Calculated properties

wurtzite CoO(0001) with 5.7 bridging OH per nm² (a model of cobalt's native oxide), reaction aniline → NHPh* + H* (by N-H scission), 1.40 nm² cell, gas at 10 Pa by transition-state theory on optB88-vdW//r2SCAN+rVV10 (remark: r2SCAN+rVV10 missed its lab check on sticking probabilities; a lower path may exist; includes a rearrangement of the surface; the product can fall back, so it assumes a further step that takes 1 s; this method nearly closes the oxide's gap; with estimated vibrations) => base-10 logarithm of the per-site net rate in s⁻¹ at 150 °C, assuming no competing reactions -5.8, base-10 logarithm of the per-site net rate in s⁻¹ at 250 °C, assuming no competing reactions -4.8, base-10 logarithm of the per-site net rate in s⁻¹ at 350 °C, assuming no competing reactions -5.7, base-10 logarithm of the per-site net rate in s⁻¹ at 450 °C, assuming no competing reactions -6.9